Computed values

Co7In (space group #225) (at the lattice parameters of Rh7In) was studied in PBEsol, where its net magnetic moment equals 1.46 μB per atom.
Sr2CoZnO2Se2 (space group #156) (under uniaxial strain of -1.5% in the [11-20] direction, other dimensions fixed) was studied in PBEsol (remark: not the ground state; doubtful: the k-mesh, or the interpolation on it, may be too coarse), where its net magnetic moment equals 0.36 μB per atom.
Within r2SCAN+rVV10, Ni4SnSiO8 (space group #216) (pressure: 2 GPa) is found to have a net magnetic moment of 0.57 μB per atom.
CaOsRuO6 (space group #149) (at the lattice parameters of SrOsRuO6) was studied in PBEsol+SOC, where its net magnetic moment equals 0.00 μB per atom.
Within AM05, Ta2Ti3C2N3 (space group #156) (at the lattice parameters of Ta2Mo3C2N3) is found to have a net magnetic moment of 0.04 μB per atom.
nickel metasilicate (NiSiO3) (space group #148) was studied in SCAN, where its net magnetic moment equals 0.40 μB per atom.
Within WC, B2 CoHf is found to have a net magnetic moment of 0.43 μB per atom.
Within PBEsol, Ba2VO4 (space group #139) (under biaxial strain of +1% in the (100) plane) is found to have a net magnetic moment of 0.11 μB per atom.
Measurements on CoPd3 (phase not stated) find a saturation moment per atom of 0.85 μB (extrapolated to 0 K and infinite field, magnetic induction). CoPd3 (space group P4/mmm) was studied in PBEsol+SOC, where its net magnetic moment equals 0.71 μB per atom.
Within HSE06, MgNiO2 (space group I41/amd) (+2% biaxial strain in the (001) plane) (remark: not the ground state) is found to have a net magnetic moment of 0.50 μB per atom.
Pt2Rh3Au4 (space group Fmm2) was studied in BEEF-vdW, where its net magnetic moment equals 0.33 μB per atom.
Within PBEsol, ordered Mo2.5W0.5Co (space group #115) is found to have a net magnetic moment of 0.32 μB per atom.
Ba2CuSeO6 (space group #225) was studied in PBEsol+SOC (remark: doubtful), where its net magnetic moment equals 0.00 μB per atom.
Within r2SCAN, Fe2Pd7 (space group #69) is found to have a net magnetic moment of 1.01 μB per atom.
CaMnCr4Se8 (space group #216) (uniaxial [111] strain of +1%) was studied in HSE06, where its net magnetic moment equals 1.21 μB per atom.
Within HSE06, MgFeF6 (space group R-3) (+2.4% biaxial strain in the (0001) plane) is found to have a net magnetic moment of 0.50 μB per atom.
Ca2VO3 (space group Immm) (+0.8% uniaxial strain along [010]) was studied in r2SCAN+D3(BJ), where its net magnetic moment equals 0.00 μB per atom.
When PdNiF6 (R-3) is measured, the saturation moment per atom is 0.177 μB (LiSbF6 type, 4.2 K, magnetization vs 1/H). PdNiF6 (space group #148) was studied in r2SCANh, where its net magnetic moment equals 0.25 μB per atom.
InGaAlVAs4 (space group #6) was studied in PBEsol+SOC, where its net magnetic moment equals 0.25 μB per atom.
Within PBEsol, NdSF (space group Cmme) is found to have a net magnetic moment of 0.00 μB per atom.
NiTaF6 (space group #225) was studied in r2SCAN, where its net magnetic moment equals 0.26 μB per atom.
Within HISS, Mg2VO4 (space group #12) is found to have a net magnetic moment of 0.14 μB per atom.
ordered MoS0.5Se1.5 (space group #12) (at the lattice parameters of Zr2SSe3) was studied in r2SCAN+rVV10, where its net magnetic moment equals 0.47 μB per atom.
Mn3Ga2Al (space group Cmmm) (+1.5% shear strain between [010] and [001]) was studied in HSE06, where its net magnetic moment equals 2.04 μB per atom.
ZrVCoSi2 (space group I-4m2) was studied in PBEsol, where its net magnetic moment equals 0.36 μB per atom.
Within AM05, MnFe3Al6 (space group #38) is found to have a net magnetic moment of 0.20 μB per atom.
Within LDA+U, GdHBr2 (space group #194) (at the lattice parameters of ErHBr2) is found to have a net magnetic moment of 1.75 μB per atom.
TiTaCo2Ge2 (space group #99) (at the lattice parameters of TiTaV2Ge2) was studied in LDA, where its net magnetic moment equals 0.00 μB per atom.
Within HSE06, TiAg (space group #51) is found to have a net magnetic moment of 0.77 μB per atom.
Within LDA, nickel phosphorus triselenide (NiPSe3) (space group #12) (under biaxial strain of +1.2% in the (001) plane) (remark: not the ground state) is found to have a net magnetic moment of 0.15 μB per atom.
Hf4CoPd (space group #123) was studied in r2SCAN+SOC, where its net magnetic moment equals 0.11 μB per atom.
Within r2SCAN, Ta2TiFe3Co3Si3 (space group #44) is found to have a net magnetic moment of 0.42 μB per atom.